First-principles data

Within HISS, an O vacancy near the interface of amorphous Al2O3 on amorphous InGa3Zn2O8 (2.4 Å into the amorphous InGa3Zn2O8 from interface 1, at a site bonded to 2 Ga + 2 Zn) (remark: one site in one model; a metastable level in HSE06; the glass itself may hold the carrier; includes a wider rearrangement of the stack; not converged with the cell's size; a lower structure may be missing; the same calculation in HSE06 missed its lab check) is found to have an E(+2/+1) − EV, with EV of amorphous InGa₃Zn₂O₈ of 3.36 eV. the gas-phase reaction V(OEt)4 → VH(OEt)3 + MeCHO was studied in transition-state theory on r2SCAN-D4//PBE0-D3(BJ) (remark: not checked against measurements; the saddle lies below the separated products), where its common logarithm of the unimolecular rate coefficient in the high-pressure limit (s⁻¹), 200 °C equals -8.6, its common logarithm of the unimolecular rate coefficient in the high-pressure limit (s⁻¹), 300 °C equals -4.8 and its common logarithm of the unimolecular rate coefficient in the high-pressure limit (s⁻¹), 400 °C equals -2.0. Within PBE0-D3(BJ)/SMD//B3LYP-D4 with 12 explicit outer waters, the displacement of one H₂O from [Fe(H₂O)₆]²⁺(aq) by C₆H₄N₃⁻(aq) to form [Fe(C₆H₄N₃)(H₂O)₅]⁺(aq) (ligand, in any protonation state: benzotriazole) (remark: the same calculation in ωB97M-V/SMD missed its lab check; the method's mean absolute error on like measurements is 2.2 log units) is found to have a lg K for complex formation at 25 °C of 4.8. crystalline Si₃Ge (P-4m2) with 2.5×10²⁰ cm⁻³ of B impurities at 0.694% Si-site occupancy (ordered alloy, periodic array of neutral dopants, site beside 4 Si, at the undoped r2SCAN lattice, site symmetry -42m, no spin-orbit coupling) was studied in r²SCAN (remark: not checked against measurements; another form is close in energy, and other methods may prefer it), where its height of the valence-band maximum (VBM) above the Fermi energy equals 0.149 eV and its EC − EF equals 0.680 eV. A C atom (bonded to 3 H and C) of gaseous trichloro(propyl)silane (Si(nPr)Cl3) (isolated molecule) was studied in r2SCAN+rVV10, where its bonded C–H distance equals 1.09 Å and its C-C bond distance equals 1.52 Å. Within transition-state theory on HSE06-D3(BJ)//r2SCAN+rVV10, the reaction N-H* + HfCp(NMe2)3 → N-Hf(NMe2)3* + CpH (first ligand exchange) on β-Si₃N₄(0001) surface with 6.0 NH₂/nm² and 6.0 NH/nm² (1.50 nm² cell) (remark: r2SCAN+rVV10 missed its lab check on barriers; a higher saddle may lie on the way) is found to have a common logarithm of the rate constant in s⁻¹ for the adsorbed reactant to cross the barrier at 100 °C of -12.6, a common logarithm of the rate constant in s⁻¹ for the adsorbed reactant to cross the barrier at 200 °C of -7.2, a common logarithm of the rate constant in s⁻¹ for the adsorbed reactant to cross the barrier at 300 °C of -3.6 and a common logarithm of the rate constant in s⁻¹ for the adsorbed reactant to cross the barrier at 400 °C of -1.1. gaseous Mo(iPrCp)2 (name: bis(isopropylcyclopentadienyl)molybdenum) was studied in binary-encounter-Bethe (BEB) theory on Hartree-Fock orbitals with an ωB97M-V threshold (remark: not checked against measurements; Hartree-Fock's electronic state may differ from DFT's), where its ⟨σ_ion v⟩ for Maxwellian electrons at kT_e = 2 eV equals 2.4e-15 m³/s, its ⟨σ_ion v⟩ for Maxwellian electrons at kT_e = 3 eV equals 1.3e-14 m³/s, its ⟨σ_ion v⟩ for Maxwellian electrons at kT_e = 5 eV equals 6.7e-14 m³/s and its ⟨σ_ion v⟩ for Maxwellian electrons at kT_e = 10 eV equals 3.1e-13 m³/s. the gas-phase reaction Nb(SiH3)Cl4 → NbCl4 + SiH3 was studied in PBE0-D3(BJ) (remark: not checked against measurements), where its BDE_298 equals 136.4 kJ mol⁻¹ and its ΔS_rxn at 298 K and 1 bar equals 159 J/(mol K). Within DFT-LDA, wurtzite AlN with Zn on 8.33% of the cation sites and Zr on 8.33% of the cation sites ((0001) film at +2% biaxial strain, one quasi-random Al40Zn4Zr4N48 cell) (remark: not checked against measurements) is found to have a κ⊥ (static, perpendicular to c, fixed strain) of 9.52 and a static dielectric constant along c at fixed strain of 13.02. the gas-phase dissociative ionization e⁻ + ZnMe(dmp) → Zn(dmp) + CH3⁺ + 2 e⁻ (dmp: 3-dimethylaminopropyl) was studied in ωB97M-V//ωB97X-D3(BJ) (remark: not checked against measurements), where its thermochemical onset at 0 K equals 12.96 eV. Within DD-RSH-CAM, W on In's site in zinc-blende InAs (F-43m) (remark: a further charge may be stable; this method missed its lab check) is found to have a maximum stable charge state of 1 e and a lowest stable net charge of 0.00 e. the gas-phase dissociative ionization e⁻ + InMe(OtBu) → In(OtBu) + CH3⁺ + 2 e⁻ was studied in ωB97M-V//ωB97X-D3(BJ) (remark: not checked against measurements), where its thermochemical onset at 0 K equals 10.42 eV. An In atom (bonded to 5 O at 2.07 to 2.25 Å) in InGaZnO₄ with an amorphous structure (defect-free, quenched sample 8) was studied in r2SCAN with semicore states (remark: such values missed their lab check, which had only other elements; a learned potential made the glass), where its QCC C_Q for In-115 equals -230 MHz. Within ωB97M-V//PBE0-D3(BJ), gaseous ZrBr2 (remark: a ground state's spin is unsure) is found to have a ground-state spin multiplicity of 3. An O atom (of a hydroxyl; neighbours Ga at 1.88 Å (which has 4 O), Zn at 1.97 Å (4 O), Zn at 2.39 Å (5 O); H at 0.981 Å; 0.98 Å from the defect) at interstitial H (charge +1; as a hydroxyl; nearest metals Ga at 2.3 Å, Zn at 2.4 Å, Zn at 2.7 Å, Zn at 2.7 Å and Ga at 3.2 Å) in amorphous In-Ga-Zn oxide (In:Ga:Zn = 1:3:2) (1 eV broadening, energy scale calibrated to ZnO's measured peak) was studied in r2SCAN with a full core hole (remark: not checked against measurements; a learned potential made the glass), where its oxygen K-edge photoabsorption cross section at peak 1 of 2 equals 1.85 Mb and its peak absorption cross section at the oxygen K edge (2nd peak out of 2) equals 0.56 Mb. Within harmonic transition-state theory on optB88-vdW//rev-vdW-DF2, the reaction Ni(iPr-amd)2* → Ni(iPr-amd)* + iPr-amd* on Al/Ni-terminated NiAl(110) (iPr-amd: N,N'-diisopropylacetamidinate) (remark: the same calculation in rev-vdW-DF2 missed its lab check on barriers; the barrier may be far too high, as the path may not begin at the reactant's lowest pose; only an estimate, as no saddle converged) is found to have a log10 k_fwd (s⁻¹) at 200 °C of 2.9, a log10 k_fwd (s⁻¹) at 300 °C of 4.8, a log10 k_fwd (s⁻¹) at 400 °C of 6.1, a log10 of the reverse reaction rate per site in s⁻¹ at unit coverages and 300 °C of -8.3 and a log10 γ at 300 °C, γ = reaction probability per gas-surface collision of 0.0. Within r2SCAN+rVV10//rev-vdW-DF2, AlH(CH₃)Br adsorbate on Al-terminated γ-TiAl (110) (remark: the same calculation in rev-vdW-DF2 missed its lab check; some starts fell apart, so it may be short-lived; the slab's lower magnetic state isn't used) is found to have an adsorption energy (negative values indicate binding) of -2.04 eV and a formation energy relative to Al(s), HBr(g), CH₄(g) and H₂(g) of -1.98 eV. The reaction Hf(MeCp)2Me(OMe) → Hf(MeCp)2(OMe)* + Me* (Hf(MeCp)2Me(OMe) = methoxo(methyl)bis(methylcyclopentadienyl)hafnium) on bare W(110) (1.13 nm² cell, gas at 10 Pa) was studied in transition-state theory on rev-vdW-DF2//r2SCAN+rVV10 (remark: this method missed its lab check on sticking probabilities; a lower path may exist; crowded by its periodic images; the adsorbed molecule has a nearly broken bond; the saddle may be that of another motion), where its log10 of net reaction events per site per second at 150 °C, disregarding competing reactions equals 4.1, its log10 of net reaction events per site per second at 250 °C, disregarding competing reactions equals 4.1, its log10 of net reaction events per site per second at 350 °C, disregarding competing reactions equals 4.0 and its log10 of net reaction events per site per second at 450 °C, disregarding competing reactions equals 4.0. a pair of neutral Ni and Re atoms in vacuum (lowest electronic state found, head-on collision, by centre-of-mass energy) was studied in scalar-relativistic ωB97M-V (remark: not checked against measurements), where its distance of closest approach at 300 eV equals 0.855 Å, its distance of closest approach at 1000 eV equals 0.648 Å and its distance of closest approach at 3000 eV equals 0.4733 Å. O interstitial in an amorphous Ga-Zn mixed oxide (Ga:Zn = 1:1 by moles of metal) (at a site where it rests at charge 0 as a peroxide ion, with O bonded to Zn at 2.02 Å, Ga at 2.04 Å, Zn at 2.25 Å, and O bonded to Zn at 1.99 Å, Zn at 2.02 Å, Fermi level at the conduction band minimum, against ½O2) was studied in HSE (remark: a learned potential made the glass; not checked against measurements, and a related check on crystals missed; a single hole may be bound too weakly; one site in one model), where its defect formation energy, q = -1 equals -0.10 eV. the uncharged aqueous species [HfF(OH)₃(H₂O)₂] (distorted octahedral, singlet) was studied in B3LYP-D4/C-PCM with no outer waters, where its Hf-F distance equals 2.019 Å, its shortest Hf–O(hydroxo) bond distance equals 2.008 Å, its maximum Hf–OH bond distance equals 2.021 Å, its shortest hafnium–water bond length equals 2.348 Å and its length of the longest hafnium–water bond equals 2.366 Å. the Mo(110) surface reaction step MoO₂Cl₂(s) + BH₂(s) → MoO₂Cl(s) + BH₂Cl(s), with (s) denoting an adsorbed surface species was studied in RPBE//rev-vdW-DF2 (remark: this method puts whole depositions too far uphill), where its reaction energy relative to isolated adsorbed species, without coadsorbate interactions equals 0.35 eV. Within HSE06 ΔSCF on r2SCAN+rVV10 geometries, a Cl atom (bonded to Mo, and to Hf of the surface; one of 2 alike) of intact adsorbed MoO2Cl2 on clean m-HfO₂(-111) (coverage 0.76 per nm²) (remark: not checked against measurements) is found to have a Cl 2p3/2 core-electron binding energy shift (ΔCEBE) relative to Cl bound to Mo in an isolated MoO₂Cl₂ molecule of -2.64 eV. The etch step (*NH)2(*O)Si(OH) + HF(g) → (*NH)2(*O)SiF + H2O(g) (HF replacing OH, with a neighbouring group of the surface as the proton's relay) on amorphous Si₂N₂O surface bearing 1.7 NH₂ groups, 3.4 OH groups and 3.4 NH groups per square nanometer (at the Si that starts bonded to O at 1.62, O at 1.66, N at 1.70 and N at 1.73 Å, whose 1.62 Å bond breaks, 1.18 nm² cell) was studied in rev-vdW-DF2//r2SCAN+rVV10 (remark: not checked against measurements; its edge-sharing tetrahedra may be unusually reactive; one patch of a glass that a learned potential made; one site of one small amorphous model; the surface is metastable, as it has a lower form), where its energy of the separated products relative to the separated reactants equals -0.25 eV.